Q: What does HSE06 give for a Mg-site vacancy in CdMg$_{2}$SeS$_{2}$ (space group Cmc2$_{1}$, no. 36)?
A: The (−/2−) charge transition level above the VBM is 1.55 eV and the (−/2−) charge transition level below the CBM is 1.89 eV.

Q: What does r2SCAN with HSE06 band edges give for Be on B's site in Cu2B2SeS3 (space group C2)?
A: The (0/−) charge transition level above the VBM is 0.09 eV and the (0/−) charge transition level below the CBM is 2.48 eV.

Task: estimate the r2SCAN result for Ge on Al's site next to N on O's site in alpha-Al2O3 (space group R-3c) (remark: Ge_Al–N_O(+4) may not be converged).
Answer: (4+/2+) charge transition level above the VBM -0.40 eV

Q: What does HSE06 give for an O-site vacancy in PtMgLa$_{2}$O$_{6}$ (space group P2$_{1}$/c, no. 14) (site 4e at 0.34 0.21 0.04) (remark: further charges may be stable)?
A: The (2+/+) charge transition level above the VBM is 0.28 eV, the (2+/+) charge transition level below the CBM is 3.62 eV, the (+/0) charge transition level above the VBM is 1.09 eV and the (+/0) charge transition level below the CBM is 2.80 eV.

Q: What does r2SCAN+rVV10 with HSE06 band edges give for Cr on Sc's site in ScSbTe3 (space group Pnma)?
A: The (0/−) charge transition level above the VBM is 0.99 eV and the (0/−) charge transition level below the CBM is 0.16 eV.

Q: What does r2SCAN with HSE06 band edges give for Ga vacancy in Ga2S3 (space group Imm2) (remark: further charges may be stable)?
A: The (−/3−) charge transition level above the VBM is 1.60 eV and the (−/3−) charge transition level below the CBM is 0.98 eV.

Task: estimate the HSE06 result for S replacing F in BaZnCO$_{3}$F$_{2}$ (space group P6$_{3}$/m, no. 176) (remark: further charges may be stable).
Answer: (3+/+) charge transition level above the VBM 1.40 eV, (3+/+) charge transition level below the CBM 5.74 eV, (+/0) charge transition level above the VBM 2.34 eV, (+/0) charge transition level below the CBM 4.80 eV, (0/−) charge transition level above the VBM 2.99 eV and (0/−) charge transition level below the CBM 4.15 eV

Task: estimate the r2SCAN with HSE06 band edges result for an Au interstitial in GaAuS$_{2}$ (space group Cc, no. 9).
Answer: (+/−) charge transition level above the VBM 1.47 eV and (+/−) charge transition level below the CBM 0.68 eV

Task: estimate the r2SCAN with HSE06 band edges result for Mo on the Th site in Mo$_{4}$ThRb$_{4}$O$_{16}$ (space group C2/c, no. 15).
Answer: (−/2−) charge transition level above the VBM 4.93 eV and (−/2−) charge transition level below the CBM 0.22 eV

Task: estimate the HSE06 result for a Te-site vacancy in IrPTe (space group Pbca, no. 61).
Answer: (2+/+) charge transition level above the VBM 0.50 eV, (2+/+) charge transition level below the CBM 1.03 eV, (+/0) charge transition level above the VBM 0.79 eV, (+/0) charge transition level below the CBM 0.74 eV, (0/−) charge transition level above the VBM 0.93 eV and (0/−) charge transition level below the CBM 0.60 eV

Task: estimate the DD-RSH-CAM result for a Zn interstitial in wurtzite zinc monoselenide (remark: further charges may be stable).
Answer: (2+/+) charge transition level above the VBM 1.84 eV, (2+/+) charge transition level below the CBM 1.27 eV, (+/0) charge transition level above the VBM 2.27 eV and (+/0) charge transition level below the CBM 0.84 eV

Q: What does PBE0 give for Al on La's site next to interstitial H in hexagonal La2O3 (space group P-3m1)?
A: The (+/−) charge transition level above the VBM is 4.00 eV.